{"formula": "[Mn(NO3)(H2O)5]⁺(aq)", "case": "octahedral, sextet, ligand bound by 1 O; ligand, in any protonation state: nitrate", "xc": "B3LYP-D4/C-PCM with no outer waters", "r(Mn–O_lig) [Å]": 2.218, "shortest manganese–water bond length [Å]": 2.205, "longest Mn–OH2 bond length [Å]": 2.217}